Simulation summary

At the optB88-vdW level, a sheet of ordered Ta0.5Nb0.5S2 shows a mean 2D Young's modulus of 98.74 N/m.
According to PW91, the cubic InCuAuCo(110) surface (F-43m) (4.3 Å film) has a vacuum work function of 4.46 eV.
At the WC level, the hexagonal Hg3Li(0001) surface (P63/mmc) (9.4 Å film) shows an average DOS within approximately ±0.2 eV of the Fermi level of 0.324 states/eV per atom.
According to r2SCAN+D3(BJ), a sheet of monoclinic BiSbTe3 (C2/m) (1 layer) has an ionization energy of 5.30 eV.
At the HSE06 level, a sheet of TiSSe shows a vacuum work function of 5.27 eV.
According to rSCAN, a neutral Ag interstitial in AgP2 (P21/c) (24-atom cell, P-rich) (remark: doubtful: it includes the strain energy of another functional's geometry) has a formation enthalpy of 2.36 eV.
At the PBEsol level, rhombohedral Al2GaYO6 (R32) shows a calculated bandgap of 2.69 eV.
At the PBE level, a (11-20) film of CoNiGeSi3 (about 8 Å thick, with Ir for the outermost Co) shows an average DOS within approximately ±0.2 eV of the Fermi level of 0.370 states/eV per atom.
According to HSE06@PBE, a (110) film of SnPbTe2 (about 10 Å thick ({100} on the underlying cubic axes), with Ge for the outermost Sn) has an ionization energy of 4.64 eV.
According to optB88-vdW, a neutral Se vacancy (site 3 of 4) in TaW3Se4Te4 (P3m1) (36-atom cell, from the pure elements) (remark: doubtful: it includes the strain energy of another functional's geometry) has a formation enthalpy of 3.21 eV.
At the PBE level, smithsonite (zinc(II) carbonate) shows a frequency of the highest optical mode at Γ in the computed cell of 1370 cm^-1.
At the rev-vdW-DF2 level, the (001) surface of ScAlN2 (I41/amd) (6.3 Å film) shows an electron affinity of 2.58 eV.
At the PBEsol level, the monoclinic Cu3Ni(010) surface (C2/m) (5.0 Å film) shows a specific surface energy of 2.12 J/m².
According to vdW-DF-C09, S substituting for C (site 1 of 3) in Zr3C2N (P-31m) (1 in 12) (remark: doubtful: it includes the strain energy of another functional's geometry) has a substitution energy E_sub of -1.35 eV.
At the PBEsol level, the (100) surface of rutile VO2 (P42/mnm) (11.5 Å film) shows a vacuum work function of 5.90 eV. Measurements on VO2 (P21/c) find a work function of 4.81 eV.
According to PBEsol, copper replacing iron (Cu_{Fe}) (site 1 of 2) in C14 Fe2Sc (P63/mmc) (4.17% Cu) has a lattice parameter a of 4.818 Å, a cell length c of 7.963 Å, an average distance from the impurity site to the 6 nearest atoms of 2.476 Å and a ΔV_atom/V_atom of 0.272 %.